Simulation summary

Compound; Symmetry; System; Theory; Remark; Result
InGa2Al3P6; Cm; -; PBE; -; "hole mass (harmonic mean over directions) 0.270 m_e; shear modulus (Hill average) 45.03 GPa; Young's modulus (Hill average) 113.0 GPa; highest zone-centre vibration of the computed cell 418.1 cm⁻¹; energy of mixing from GaAlP2 and InAlP2 in the R3m structure -1.616 meV/atom"
A15 Ti3Au; -; neutral gold vacancy defect (Vac_Au), 32 atoms per supercell; r²SCAN; -; density of states within about 0.4 eV of the Fermi level 1.080 states/eV per atom
CrSn2(0001) surface; P6_222; 9.9 Å slab; PBEsol; -; surface energy 0.60 J/m²
millerite (NiS); R3m; (11-20) facet, 14.1 Å slab; PBEsol; -; "mean distance to the nearest neighbour 2.192 Å; distance between the film's outermost nuclei 12.75 Å; shortest distance between two atoms 2.162 Å"
Ag; Fm-3m; (111) surface, 12.0 Å film; PBE; -; density of states within about 0.2 eV of the Fermi level 0.290 states/eV per atom
CuO(1 0 1) surface; P4_2/mmc; 10.3 Å slab; PBE+D3(BJ); -; calculated band gap 0.00 eV
LaMn2Si2(1 0 1) surface; I4/mmm; 11.1 Å slab; PBE; -; work function 4.38 eV
bcc Ta(1 1 0) surface; -; 4.7 Å slab; r²SCAN; -; density of states within about 0.2 eV of the Fermi level 1.510 states/eV per atom
VMoO2; P-3m1; -; PBE; doubtful; "lattice constant a 2.736 Å; lattice constant c 5.968 Å; density 7.680 g/cm³; mean distance to the nearest neighbour 2.153 Å; shortest distance between two atoms 2.134 Å"
Ta2TiVC4(0 1 0) surface; C2/m; 4.6 Å slab; r²SCAN; doubtful: it includes the strain energy of another functional's geometry; surface energy 3.67 J/m²
Ta2WN3; -; (10-10) film, about 9 Å thick (on the ordered crystal's own axes); PBEsol; -; density of states within about 0.2 eV of the Fermi level 0.444 states/eV per atom
ordered InP0.6Sb0.4(1 0 0) surface; Imm2; 4.3 Å slab; r²SCAN; -; "mean distance to the nearest neighbour 2.558 Å; distance between the film's outermost nuclei 3.242 Å; shortest distance between two atoms 2.489 Å"
B1 PbSe(0 0 1) surface; -; 9.3 Å slab; SCAN; -; ionization energy 4.73 eV
CsCaBr3; P63/mmc; (10-10) surface, 13.4 Å film; r²SCAN; -; surface energy 0.08 J/m²
C15 CaAl2; Fd-3m; neutral Ca vacancy, 24-atom cell, Al-rich; SevenNet-l3i5 (machine-learned potential); -; formation energy 0.85 eV
MoS2; -; two-dimensional (2D) nanosheet; RPBE; -; electron affinity 4.15 eV